Simulation summary

| crystal | space group | functional | remark | result |
|---|---|---|---|---|
| V3In2Sn5 | C2/m | r2SCAN | - | volume per atom 24.0 A^3/atom |
| BaIn2Ge6As2(0001) surface | R-3m, #166 | r2SCAN | - | specific surface energy 0.86 J m-2 |
| Ta2ReMn | Fm-3m, #225 | r2SCAN | - | enthalpy of formation -0.29 eV/atom |
| ScIn3O6 | P6/mmm | r2SCAN | - | volume per atom 12.8 A^3/atom |
| SrHo2O4 | Pnma, #62 | HSE06 | 4f levels left out | theoretical energy gap 5.27 eV |
| La7LuCu6O21 | R-3 | r²SCAN+U | - | volume per atom 12.0 A^3/atom |
| Sc2Si5Sb3 | Cmcm, #63 | r²SCAN+rVV10 | - | enthalpy of formation -0.35 eV/atom |
| Ti5Si2O | C2/m, #12 | r2SCAN | - | volume per atom 14.0 A^3/atom |
| Zr4TaB2 | Pm, #6 | r2SCAN | - | density ρ 7.93 g/cm^3; energy above the lowest-energy combination of other phases 32 meV atom⁻¹; cohesive energy per atom 6.61 eV/atom; DOS(EF) 0.48 per eV per atom |
| BaBe4O5 | C2, #5 | r2SCAN | - | volume per atom 10.1 A^3/atom |
| Ba2OsC2 | Fmmm, #69 | r2SCAN | - | magnetic moment per atom 0.10 μB per atom |
| NaNi3O6 | Cmcm, #63 | r²SCAN+U+rVV10 | the magnetic order is undecided | magnetic moment per atom 0.00 μB per atom |
| Er2Mn3Co4B6 | R-3m, #166 | r2SCAN | - | enthalpy of formation -0.33 eV/atom |
| PO2 | Pnma | HSE06 | - | theoretical energy gap 6.71 eV |
| Sr7Cu4Tc6O21 | C2/m, #12 | r²SCAN+U | - | B0 147 GPa |
| Rb2CuVO4 | Pnma, #62 | r2SCAN | - | density ρ 3.94 g/cm^3; energy above the lowest-energy combination of other phases 31 meV atom⁻¹; cohesive energy per atom 4.74 eV/atom |